Compound; Theory; Remark; Apparent barrier along the proposed path, referenced to the gas-phase reactant [eV]
the reaction Al(CH3CH(CH2)CH3)2(EtCp)* → Al(CH3CH(CH2)CH3)(EtCp)* + CH3CH(CH2)CH3* on Al-terminated NiAl(100); RPBE//rev-vdW-DF2; no saddle was found on the path; -0.46